P4/nmm LaCuOSe(102) on Pnma Sb2Se3(100); r2SCAN+rVV10 with HSE06 band edges; valence band lineup (LaCuOSe measured from Sb$_2$Se$_3$): 0.869 eV; conduction band lineup (LaCuOSe measured from Sb$_2$Se$_3$): 2.15 eV
copper zinc germanium sulfide (001) on Ba4Sb2O(001); r2SCAN+rVV10 with HSE06 band edges; valence band lineup (Cu$_2$ZnGeS$_4$ measured from Ba$_4$Sb$_2$O): -1.56 eV; conduction band lineup (Cu$_2$ZnGeS$_4$ measured from Ba$_4$Sb$_2$O): -0.857 eV
Pm-3m CsAu(110) on R-3m GeSb2Te4(0001); r2SCAN+rVV10 with HSE06 band edges; valence band lineup (CsAu measured from GeSb$_2$Te$_4$): 0.124 eV; conduction band lineup (CsAu measured from GeSb$_2$Te$_4$): 0.967 eV
Fd-3m Ge(110) on I-42d CuGaSe2(110); r2SCAN+rVV10 with HSE06 band edges; valence band lineup (Ge measured from CuGaSe$_2$): 0.951 eV; conduction band lineup (Ge measured from CuGaSe$_2$): 0.258 eV; vs expt.: the interface of Ge with CuGaSe2: valence band offset = 0.62 eV (in size, amorphous Ge on fractured CuGaSe2, staggered gaps, photoemission)
Fm-3m BaO(100) on P42/nmc Zn3P2(001); r2SCAN+rVV10 with HSE06 band edges; valence band lineup (BaO measured from Zn$_3$P$_2$): -3.07 eV; conduction band lineup (BaO measured from Zn$_3$P$_2$): -1.01 eV
hexagonal GaN (10$\bar{1}$0)/RuAs$_2$ (010) heterojunction; r2SCAN+rVV10 with HSE06 band edges; valence band lineup (GaN measured from RuAs$_2$): -0.780 eV; conduction band lineup (GaN measured from RuAs$_2$): 1.42 eV
C2/m Al2O3(100) on Fm-3m CaTe(100); r2SCAN+rVV10 with HSE06 band edges; valence band lineup (Al$_2$O$_3$ measured from CaTe): -3.59 eV; conduction band lineup (Al$_2$O$_3$ measured from CaTe): 1.03 eV
InF$_3$ (01$\bar{1}$2)/rhombohedral MoS$_2$ (0001) heterojunction; r2SCAN+rVV10 with HSE06 band edges; valence band lineup (InF$_3$ measured from MoS$_2$): -4.79 eV; conduction band lineup (InF$_3$ measured from MoS$_2$): 0.239 eV
Hg$_2$GeSe$_4$ (001)/BaSnO$_3$ (100) heterojunction; r2SCAN+rVV10 with HSE06 band edges; valence band lineup (Hg$_2$GeSe$_4$ measured from BaSnO$_3$): 1.06 eV; conduction band lineup (Hg$_2$GeSe$_4$ measured from BaSnO$_3$): -0.407 eV
MnTiO$_3$ (01$\bar{1}$2)/Ge$_2$ON$_2$ (100) heterojunction, fit 2; r2SCAN+rVV10 with HSE06 band edges; valence band lineup (MnTiO$_3$ measured from Ge$_2$ON$_2$): 1.03 eV; conduction band lineup (MnTiO$_3$ measured from Ge$_2$ON$_2$): -0.0771 eV
R-3m Sr2NBr(10-14) on F-43m GaAs(110); r2SCAN+rVV10 with HSE06 band edges; valence band lineup (Sr$_2$NBr measured from GaAs): -0.588 eV; conduction band lineup (Sr$_2$NBr measured from GaAs): 0.985 eV
R3m CsGeI3(11-20) on P4mm BaTiO3(100); r2SCAN+rVV10 with HSE06 band edges; valence band lineup (CsGeI$_3$ measured from BaTiO$_3$): 1.73 eV; conduction band lineup (CsGeI$_3$ measured from BaTiO$_3$): -0.486 eV